First-principles data

Calculations on Sn migration by the interstitial mechanism in theta-Al2O3 [C2/m] (path: the lowest for long-range travel along one line, charge 0) with HSE06 (remark: a rival form or path lies close; not checked against measurements) yield a lowest principal value of the elastic dipole difference, saddle point minus orientation-averaged ground state (positive = expansive) of -2.0 eV, a middle eigenvalue of ΔP = P_saddle − ⟨P_ground state⟩, with ⟨ ⟩ the average over orientations (positive for lattice expansion) of 5.1 eV and a max. principal value of the migration dipole tensor, transition state minus orientational average of the ground state (> 0 for expansion) of 10.0 eV.